First-principles data

## CuAu-I ordered In0.5Ga0.5As [#115]
PBE+D3 results
remark: doubtful: the k-mesh, or the interpolation on it, may be too coarse
Hill shear modulus: 30.17 GPa
Hill Young's modulus E_H: 77.03 GPa
C11: 101.5 GPa
C12: 26.33 GPa
isotropic Poisson ratio (VRH): 0.276
Vickers hardness predicted by an empirical model: 4.556 GPa

## Pb3SnZr2O9 [Cmmm], at 12 GPa
revTPSS results
computed minimum direct energy gap: 2.584 eV